DFT results

formula; case; functional; remark; log10 of the net turnover frequency in s⁻¹ at 150 °C, neglecting competing reactions; log10 of the net turnover frequency in s⁻¹ at 250 °C, neglecting competing reactions; log10 of the net turnover frequency in s⁻¹ at 350 °C, neglecting competing reactions
a-SiO₂ with a surface OH coverage of 4.1 per nm²; "reaction O-H* + HfCp(OMe)3 → O-Hf(C5H5)(OMe)2* + MeOH (HfCp(OMe)3 = (cyclopentadienyl)trimethoxohafnium) at a full inhibitor layer of acetic acid (bound by AcOH + OH* → C2H3O2* + H2O; 3.4 per nm²), less one molecule per cell,, surface cell area 1.45 nm², p = 10 Pa"; transition-state theory on rev-vdW-DF2//r2SCAN+rVV10; "not checked against measurements; one patch of a glass that a learned potential made; the slab has a lower form; with estimated vibrations"; 0.6; -0.5; -1.2
pristine Ru(0001); "reaction HfCp(NMe2)3 → Hf(C5H5)(NMe2)2* + NMe2* (HfCp(NMe2)3 = (cyclopentadienyl)tris(dimethylamido)hafnium) at a full inhibitor layer of isopropanol (bound by iPrOH → C3H7O* + ½ H2; 3.8 per nm²), surface cell area 1.57 nm², p = 10 Pa"; transition-state theory on r2SCAN+rVV10; "not checked against measurements; from a constrained structure, not a true saddle; the final products' energy is unknown; the inhibitors move aside, over an unknown barrier; with estimated vibrations"; -27.6; -23.6; -20.9